Calculated properties

vdW-DF2 predicts that a Hg dopant on an Al site in Ta3AlC2 MAX phase (25% Hg doping) has a density of states within about 0.4 eV of the Fermi energy of 0.332 states/eV per atom.
r²SCAN predicts that a Hg dopant on a Tl site in Cs2TlAs in #11 (25% Hg doping) has a length of lattice vector a of 8.264 Å, a unit-cell parameter b of 5.057 Å, a c lattice constant of 8.529 Å, an average nearest-neighbor distance at the 3-coordinate dopant site of 2.933 Å and a change in average atomic volume of 0.056 %.
HSE06 gives the (100) surface plane of ThPt2B2C in #139 (5.7 Å thin film) a calculated VBM–CBM gap of 0.0 eV. Experimentally, bulk ThPt2B2C (LuNi2B2C type, I4/mmm) has a band gap of 0 eV (a metal, no gap).
r²SCAN predicts that a Te dopant on an I site (site 1 of 2) in CuFeBr2I2 in #1 (site fraction 1/8) has a total magnetic moment per cell of 1 μB and a maximum atom-resolved spin moment of 3.724 μB.
r²SCAN gives the (10-10) surface plane of TiNi3Zn2 in #164 (10.6 Å thin film) a surface energy of 2.1 J m⁻².
r²SCAN gives neutral Ag on the Zn site in Ag2ZnCl4 in #82 (calculated in a cell of 35 atoms) a mean outward relaxation of the nearest neighbours around the defect of 0.143 Å and a maximum host-atom displacement of 0.762 Å.
vdW-DF-C09 predicts that a neutral vacant Al site (6-fold site) in Ir2Cu3Al3 in #156 (calculated in a cell of 32 atoms) has a density of states within about 0.4 eV of the Fermi energy of 0.353 states/eV per atom.
HSE06 predicts that the (010) surface of Ag2GeSTe2 in Cmc21 (7.3 Å film) has an electron affinity χ of 4.3 eV.